We ran rev-vdW-DF2 on CCCCO adsorbed on Mo(110) and found that its closest C(ads)–Mo(surf) contact is 2.06 Å, its closest O(ads)–Mo(surf) contact is 2.15 Å, its longest C-C bond length in the adsorbate is 1.41 Å and its internal C-O bond length of the adsorbate is 1.30 Å.